Calculated properties

r²SCAN gives stannite-type Cu2HgSnSe4 (+1.2% biaxial strain in the (001) plane) a strain normal to the (001) plane of -1.629 %.